[a mean-field microkinetic model on rev-vdW-DF2 (worse than guessing on published processes)] Ir-on-Ir(211) thermal ALD (Ir(C5H5)(CO)2 → O3 → H2), doses: 10 Pa for 2 s then 100 Pa for 10 s then 100 Pa for 10 s, with 5 s purges (remark: this model missed its lab check; every site acts as a step edge in the model; the precursor already loosens a ligand as it lands; the model has no sink for the precursor's carbon, so any that stays limits growth; no sign that the precursor is stable; the precursor may go on decomposing, so the real window may end far lower; the film may be impure; by-products leave only because the model's crowding weakens their binding; the window has gaps; near this end, the outcome rests on a by-product's vapour pressure, which is very unsure): upper bound of the ALD temperature window, 50–400 °C scan = 400 °C
[a mean-field microkinetic model on optB88-vdW//rev-vdW-DF2 (worse than guessing on published processes)] EBCHDRu–purge–H2O–purge sequence for thermal ALD of Ru on a Ru(0001) substrate, doses: 10 Pa for 2 s then 100 Pa for 10 s, with 5 s purges, PhEt: ethylbenzene, chd: 1,3-cyclohexadiene (remark: this model missed its lab check; the model has no sink for the precursor's carbon, so any that stays limits growth; no sign that the precursor is stable; the window has gaps): upper bound of the ALD temperature window, 50–400 °C scan = 400 °C